{"formula": "B5Al3P5As3", "sg": "P3m1, No. 156", "xc": "PBEsol", "lowest optical phonon at the zone centre (negative if imaginary) [cm⁻¹]": 43.95}
{"formula": "TaTi3S4Se4", "sg": "P3m1, No. 156", "xc": "rVV10", "volume [Å³ per atom]": 21.2}
{"formula": "cristobalite-like GeSe2", "sg": "I-42d", "xc": "r²SCAN", "computed band gap [eV]": 2.00, "measured": "GeSe2 (amorphous): optical gap 2.18 eV (298 K, Tauc gap)"}
{"formula": "magnesium beryllium fluoride MgBe2F6", "sg": "P-31m, No. 162", "xc": "PET-MAD-S 1.6+D3(BJ) (machine-learned potential)", "volume [Å³ per atom]": 8.3}
{"formula": "La-Cu-Pb compound LaCuPb", "sg": "P63mc, No. 186", "xc": "PET-OMAD-S (machine-learned potential)", "remark": "without LO-TO splitting", "highest zone-center phonon frequency [cm⁻¹]": 141}
{"formula": "Sn4SiGe5", "sg": "R3m", "xc": "r²SCAN", "lattice constant a [Å]": 4.248, "lattice constant c [Å]": 52.39, "density [g/cm³]": 5.268, "mean distance to the nearest neighbour [Å]": 2.538, "shortest distance from Ge to its first shell of neighbours [Å]": 2.402, "longest distance from Ge to its first shell of neighbours [Å]": 2.622}
{"formula": "magnesium gold nitride Mg3AuN", "sg": "Pm-3m, No. 221", "xc": "HSE06", "remark": "without LO-TO splitting", "highest zone-center phonon frequency [cm⁻¹]": 517}
{"formula": "silver tin gallium fluoride AgSnGaF6", "sg": "P3, No. 143", "xc": "HSE06", "computed band gap [eV]": 5.07}
{"formula": "Ge4SSeTe2", "sg": "Pm, No. 6", "xc": "LDA", "remark": "without LO-TO splitting", "highest zone-center phonon frequency [cm⁻¹]": 299}
{"formula": "NbHfTaC3", "sg": "Imm2", "case": "on the lattice of VHfTaC3", "xc": "r2SCAN+SOC", "density of states within about 0.2 eV of the Fermi level [states/eV per atom]": 0.263}
{"formula": "Hf2ZrTi3N6", "sg": "C2/m", "xc": "MS1", "volume [Å³ per atom]": 10.7}
{"formula": "Sn3Ge4C", "sg": "P3m1, No. 156", "case": "at 1.5 GPa", "xc": "PBEsol", "volume [Å³ per atom]": 23.3}